We ran PBEsol on orthorhombic Co6Mn5Pt in Cmmm, No. 65 and found that its density of states within about 0.4 eV of the Fermi energy is 1.144 states/eV per atom, its spin polarization near E_F is 28.59 % and its largest on-site spin moment is 2.973 μ_B.
When Ni2In in Pnma (+0.5% uniaxial strain along [001]) is calculated with AM05, the density of states within about 0.4 eV of the Fermi energy is 0.814 states/eV per atom.
When trigonal Cu2Hg2Mg3P4 in P-3m1, No. 164 is calculated with MN12-L, the density of states within about 0.4 eV of the Fermi energy is 0.171 states/eV per atom.
When W2Mo4AlGa in P1 is calculated with PBEsol, the density of states within about 0.4 eV of the Fermi energy is 0.431 states/eV per atom and the energy relative to the Pmmm ordering is -0.971 meV atom⁻¹.
When tetragonal CoNbTa in P4/nbm, No. 125 is calculated with r²SCAN, the density of states within about 0.4 eV of the Fermi energy is 0.899 states/eV per atom.
When trigonal Mn8VW3 in P3m1, No. 156 ((0001) in-plane biaxial strain of -1.2%) is calculated with r²SCAN, the density of states within about 0.4 eV of the Fermi energy is 1.277 states/eV per atom, the strain energy per atom is 5.779 meV atom⁻¹ and the average in-plane normal stress (+ tensile, − compressive) is -6.362 GPa.
We ran r2SCAN-L on RhSn4 in P3121 (+2% biaxial strain in the (11-20) plane) and found that its density of states within about 0.4 eV of the Fermi energy is 0.330 states/eV per atom.
We ran r²SCAN on tetragonal Ba2CuNi3P8 in P-4m2, No. 115 (-3.6% axial strain along [110] at fixed cross-section) and found that its density of states within about 0.4 eV of the Fermi energy is 0.309 states/eV per atom, its strain energy per atom is 12.89 meV atom⁻¹ and its σ_uniaxial (tensile > 0) is -6.580 GPa.